Calculated properties

At the r2SCAN+rVV10 with HSE06 band edges level, a cubic CdS(110)/SrN<sub>6</sub>(011) heterostructure shows a band offset VBM(CdS) − VBM(SrN<sub>6</sub>) of 0.628 eV and a band offset CBM(CdS) − CBM(SrN<sub>6</sub>) of -2.18 eV. At the r2SCAN+rVV10 level, Fm-3m Au(111) on Fm-3m Tl2PtCl6(111) (remark: this method failed a lab check: work of separation) shows a W<sub>sep</sub> of 0.612 J m-2.